HfMn2S6 (P-3m1) by r2SCAN+rVV10 (remark: without LO-TO splitting) => highest optical phonon frequency at Γ 365 cm-1
Sc3In3AlN7 (scandium indium aluminum nitride) (R3m) by PET-OMAD-S (machine-learned potential) (remark: without LO-TO splitting) => highest optical phonon frequency at Γ 629 cm-1
InAlBP3 (P3m1) by MACE-MPA-0 (machine-learned potential) (remark: without LO-TO splitting) => highest optical phonon frequency at Γ 569 cm-1
LiVCoAl intermetallic (F-43m), under biaxial strain of +2.4% in the (001) plane, other dimensions fixed by r2SCAN (remark: without LO-TO splitting) => highest optical phonon frequency at Γ 511 cm-1
ThSi2-type yttrium disilicide, +1.5% equibiaxial strain in (110) by PBEsol (remark: without LO-TO splitting) => highest optical phonon frequency at Γ 427 cm-1
CsCl-type RuSi (Pm-3m) by r2SCAN (remark: without LO-TO splitting) => highest optical phonon frequency at Γ 236 cm-1
Li2SrCaBi2 intermetallic (P-3m1) by PBEsol (remark: without LO-TO splitting) => highest optical phonon frequency at Γ 364 cm-1
Sc2SbBi (P63/mmc), P = 1.5 GPa by SevenNet-0 (machine-learned potential) (remark: without LO-TO splitting) => highest optical phonon frequency at Γ 183 cm-1